Crystal; Space group; Functional; Electronic DOS in a window of about ±0.2 eV centered on the Fermi energy [states/eV per atom]
Ni2LuSi2; I4/mmm; r²SCAN+rVV10; 0.575